Computed values

Q: What does PBEsol give for Bi substituting for S in KLiS (P63/mmc) (1 in 8)?
A: The substitutional energy is 3.7 eV.

Task: estimate the HSE06 result for a (001)-oriented CdAs2 surface (P21/c) (8.2 Å thin film) (remark: doubtful: the cells may differ in a second way, such as a distortion that only some of them made, so their differences needn't come from the stated change).
Answer: calculated band gap 1.1 eV
As measured, bulk CdAs2 (tetragonal, I4122) has a band gap of 1.0 eV.

Q: What does RPA@r2SCAN give for ordered CsRhSe0.5S1.5 (Cm)?
A: The ΔEf is -0.9 eV per atom.

Q: What does HISS give for a (110)-oriented ordered Sr0.8Ca0.2O surface (I4/m) (11.3 Å thin film)?
A: The calculated minimum vertical band gap is 3.874 eV.

Q: What does mBEEF give for a (11-20)-oriented PtRh2Ir surface (R-3m) (12.2 Å thin film)?
A: The E_vac − EF is 4.9 eV.

Task: estimate the LDA result for NiCoSrP2 (I-4m2).
Answer: total magnetic moment per atom 0.0 μB per atom

Q: What does PBEsol give for Bi at the Sn position in Sn3BaO4 (P-62c) (1 in every 12 substituted)?
A: The substitutional energy is 1.8 eV.

Task: estimate the GW (G₀W₀@r2SCAN) result for the (100) surface of ZrSnS4 (P21) (6.2 Å film).
Answer: calculated band gap 3.4 eV